Calculated properties

Formula  Symmetry  Functional  Conduction-band density of states effective mass [m₀]  Lightest principal electron mass [m₀]  Heaviest principal electron mass [m₀]  Splitting between the lowest and next conduction bands at the conduction band minimum [eV]  Hole density-of-states effective mass [m₀]  Smallest principal effective mass of holes [m₀]
MnWN$_2$  #160  r²SCAN  3.63  0.63  2.29  0.69  1.07  0.75